Task: estimate the r2SCAN+rVV10 shifted to the HSE06 gap result for Hg₂PdF₄ (Immm, No. 71).
Answer: direct absorption edge (α = 1 μm⁻¹) 2.98 eV, calculated energy difference ΔE (absorption onset minus band gap) 0.09 eV, direct absorption edge (α = 10 μm⁻¹) 3.34 eV, α_dir(589 nm) 0.00 per μm and ideal solar cell efficiency for a 0.5 μm thick absorber with direct absorption only 4.7 %

Task: estimate the r2SCAN result for CsCl-type RhIn (Pm3̄m, No. 221) (remark: elastically unstable).
Answer: elastic constant C11 161 GPa, elastic constant C12 179 GPa and elastic constant C44 87.0 GPa

Q: What does r2SCAN give for La₅InSn₃ (P6₃/mcm, No. 193)?
A: The principal EFG component V_zz at the In site is -3.91 ×10²¹ V/m², the EFG asymmetry parameter η at the In site is 0.00, the size of the In NMR quadrupolar coupling C_Q is 73.0 MHz, the highest zero-field quadrupole resonance frequency of the In nuclei is 12.2 MHz, the principal EFG component V_zz at the Sn site is -7.38 ×10²¹ V/m² and the EFG asymmetry parameter η at the Sn site is 0.00.

Q: What does r2SCAN give for Mg4Ir2InSi (P-6m2)?
A: The mean atomic volume is 18 Å³/atom.